First-principles data

Within ωB97M-V/SMD//B3LYP-D4 with no outer waters, the neutral complex [Au(C5H7O2)(H2O)] in water (linear, singlet, ligand bound by 1 C; ligand, in any protonation state: acetylacetonate) is found to have an Au IAO atomic charge of 0.48 e, an intrinsic atomic orbital charge on the acetylacetonate ligand of -0.63 e, an IAO fragment charge of coordinated H2O of 0.15 e and a most positive H atomic charge (IAO) of 0.446 e.